Within rev-vdW-DF2, orthorhombic zirconium nitride bromide (space group Pmmn) is found to have a calculated density of 4.74 g/cc and a decomposition energy (negative if stable) of 44 meV atom⁻¹.
hexagonal NaBeAs (space group P6₃/mmc) (element: Na) was studied in PBEsol, harmonic, where its Na RMS thermal displacement per Cartesian direction at 298 K from PBEsol equals 0.135 Å.